Calculated properties

Q: What does r2SCAN+D3(BJ) give for Pb substituting for Ga (Pb_Ga) (site 2 of 2) in ordered In0.5Ga0.5Se (#25) (substituted fraction x = 1/8)?
A: The substitution energy is 1.45 eV.

Q: What does HSE06 give for Zn substituting for Al (Zn_Al) in ScCu4Al (#216) (substituted fraction x = 1/4)?
A: The substitution energy is 0.51 eV.

Q: What does PET-OMat-S (machine-learned potential) give for Bi substituting for Te (Bi_Te) (site 2 of 2) in ordered WSSe0.5Te0.5 (#156) (substituted fraction x = 1/6) (remark: doubtful: it includes the strain energy of another functional's geometry)?
A: The substitution energy is 1.11 eV.

Task: estimate the r2SCAN+rVV10 result for Zn substituting for Fe (Zn_Fe) in Ta4FeP (#124) (substituted fraction x = 1/4).
Answer: substitution energy 0.06 eV

Q: What does mBEEF give for Sb substituting for S (Sb_S) (next to 3 Re) in TaRe3S4Te4 (#160) (substituted fraction x = 1/16)?
A: The substitution energy is 1.57 eV.

Q: What does SG4 give for As substituting for Sn (As_Sn) in IrSnSe (#14) (substituted fraction x = 1/12) (remark: doubtful: it includes the strain energy of another functional's geometry)?
A: The substitution energy is 0.82 eV.

Task: estimate the r2SCAN-L result for Bi substituting for Te (Bi_Te) (site 1 of 4) in PtSTe (#6) (substituted fraction x = 1/8) (remark: doubtful: it includes the strain energy of another functional's geometry).
Answer: substitution energy 0.06 eV

Task: estimate the HSE06 result for Sb substituting for Te (Sb_Te) (next to 3 Cd and 1 Zn) in ordered Cd0.2Zn0.8Se0.4Te0.6 (#8) (substituted fraction x = 1/9) (remark: doubtful: it includes the strain energy of another functional's geometry).
Answer: substitution energy 1.67 eV

Q: What does PBEsol give for Ag substituting for Ti (Ag_Ti) (8-fold site) in pentatitanium trisilicide (#193) (substituted fraction x = 1/30)?
A: The substitution energy is 2.38 eV.

Q: What does BEEF-vdW give for Ba substituting for Sr in tetragonal SrTiO3 (I4/mcm) (1 in 8)?
A: The substitution energy is 0.27 eV.

Q: What does PET-OMat-S (machine-learned potential) give for Zr substituting for Ca (Zr_Ca) in Ca2MnPd3As4 (#115) (substituted fraction x = 1/8)?
A: The substitution energy is 1.02 eV.

Q: What does rVV10 give for Br substituting for S (Br_S) (site 1 of 2) in ordered AgGaS1.5Te0.5 (#5) (substituted fraction x = 1/12) (remark: doubtful: it includes the strain energy of another functional's geometry)?
A: The substitution energy is 0.83 eV.

Task: estimate the SevenNet-0 (machine-learned potential) result for Mn substituting for Ta (Mn_Ta) in TaAl2 (#62) (substituted fraction x = 1/8).
Answer: substitution energy 0.50 eV

Task: estimate the HSE06 result for vanadium substituting for Mo in TiMoC (#109) (substituted fraction x = 1/10) (remark: doubtful: it includes the strain energy of another functional's geometry).
Answer: substitution energy -0.65 eV

Task: estimate the rVV10 result for P substituting for N (2-fold site) in KN2O2SF5 (P21/m) (1 in 8).
Answer: substitution energy -0.34 eV

Task: estimate the PBEsol result for Si substituting for Al (next to 8 Al and 4 Ti) in TiMoAl6 (P4/mmm) (1 in 24).
Answer: substitution energy -0.18 eV